| Formula | Space group | Theory | Result |
|---|---|---|---|
| Ti2NiSi2 | P4/mbm | TM | DOS near EF (about ±0.2 eV) 0.546 states/eV per atom |
| Ag2AuIn4 | C2/m | DFT-HSE06 | DOS near EF (about ±0.2 eV) 0.315 states/eV per atom |
| MgAu5Ag2 | I4/mmm | LAK | DOS near EF (about ±0.2 eV) 0.272 states/eV per atom |
| Mg4Au3Sb | I4/mmm | DFT-r2SCAN | DOS near EF (about ±0.2 eV) 0.240 states/eV per atom; G_VRH 26.02 GPa; Young's modulus (Voigt–Reuss–Hill average) 69.91 GPa; elastic stiffness c11 111.3 GPa; elastic stiffness c12 53.17 GPa; elastic stiffness c13 58.08 GPa |